First-principles data

DFT-PBEsol gives B11 AgTi (uniaxial strain ∥ [100]: +1.5%, transverse dimensions constant) a lowest optical phonon at the zone centre (negative if imaginary) of 95.00 cm⁻¹.
r2SCAN+D4 gives CdHg3Te4 (P-4m2) (+4.5% shear, axes [100] and [001]) a lowest optical phonon at the zone centre (negative if imaginary) of 14.59 cm⁻¹.
MACE-MPA-0 (machine-learned potential) gives CLaOY (R3m) a lowest optical phonon at the zone centre (negative if imaginary) of 97.79 cm⁻¹.
SevenNet-0 (machine-learned potential) gives Co2NiW3 (P-3m1) a lowest optical phonon at the zone centre (negative if imaginary) of 56.33 cm⁻¹.
PET-MAD-S 1.6 (machine-learned potential) predicts that rubidium tetrafluoroborate (P4/mbm) has a lowest optical phonon at the zone centre (negative if imaginary) of -818.9 cm⁻¹.
DFT-PBEsol gives BaHf2O6Sn (P4/mmm) a lowest optical phonon at the zone centre (negative if imaginary) of -148.6 cm⁻¹.
MACE-MPA-0 (machine-learned potential) predicts that NbO5W (I4mm) has a lowest optical phonon at the zone centre (negative if imaginary) of -302.2 cm⁻¹.
MACE-MPA-0 (machine-learned potential) gives Ba2PSbTe6 (Fm-3m) a lowest optical phonon at the zone centre (negative if imaginary) of -116.0 cm⁻¹.
DFT-PBEsol predicts that O4SiSn (Cmmm) (under biaxial strain of +0.8% in the (001) plane) has a lowest optical phonon at the zone centre (negative if imaginary) of 140.4 cm⁻¹.
DFT-PBEsol predicts that tetragonal platinum(II) sulfide (under biaxial strain of +0.75% in the (001) plane) has a lowest optical phonon at the zone centre (negative if imaginary) of 107.4 cm⁻¹.
PET-OMat-S (machine-learned potential) predicts that Al2AsP (P3m1) has a lowest optical phonon at the zone centre (negative if imaginary) of 86.39 cm⁻¹.
PET-OMat-S (machine-learned potential) predicts that AgLiS (Cmcm) (remark: doubtful: it relaxed to a cell whose proportions differ from the given one's by over 8%) has a lowest optical phonon at the zone centre (negative if imaginary) of 35.92 cm⁻¹.
DFT-PBEsol gives AgF2HLi2 (P-3m1) a lowest optical phonon at the zone centre (negative if imaginary) of 41.29 cm⁻¹.
MACE-MPA-0 (machine-learned potential) predicts that NbMo3 (Pm-3m) has a lowest optical phonon at the zone centre (negative if imaginary) of 70.13 cm⁻¹.
SevenNet-l3i5 (machine-learned potential) predicts that CsYMn2O6 (P-6m2) has a lowest optical phonon at the zone centre (negative if imaginary) of -289.5 cm⁻¹.
rigid-ion Morse (force field) gives rutile titanium dioxide (P42/mnm) (under biaxial strain of +3% in the (100) plane) a lowest optical phonon at the zone centre (negative if imaginary) of 215.5 cm⁻¹.
PET-OMat-S (machine-learned potential) gives C3Hf4N4Ti3 (I4mm) a lowest optical phonon at the zone centre (negative if imaginary) of 74.35 cm⁻¹.
optB88-vdW predicts that In2AsSb (P3m1) (at 4.5 GPa) has a lowest optical phonon at the zone centre (negative if imaginary) of 10.68 cm⁻¹.
PET-MAD-S 1.6 (machine-learned potential) gives AlAsGa2P2 (P3m1) a lowest optical phonon at the zone centre (negative if imaginary) of 66.88 cm⁻¹.
DFT-PBE gives an isolated sheet of In2SeTe (under an in-plane biaxial strain of +2%) a lowest optical phonon at the zone centre (negative if imaginary) of 29.83 cm⁻¹.
GFN1-xTB (tight binding) predicts that CoNi3GeSi3 (Pm) (remark: doubtful: it relaxed to a cell whose proportions differ from the given one's by over 8%) has a lowest optical phonon at the zone centre (negative if imaginary) of 96.72 cm⁻¹.
DFT-PBE gives HgInNaSc (P4/nmm) a lowest optical phonon at the zone centre (negative if imaginary) of 28.06 cm⁻¹.
PET-OMat-S (machine-learned potential) gives BrC2Y3 (P-3m1) ((0001)-plane biaxial strain: +1.5%, cell clamped out of plane) a lowest optical phonon at the zone centre (negative if imaginary) of 52.33 cm⁻¹.
MACE-MPA-0 (machine-learned potential) gives Cr2P4PdRu (P-3m1) a lowest optical phonon at the zone centre (negative if imaginary) of 62.23 cm⁻¹.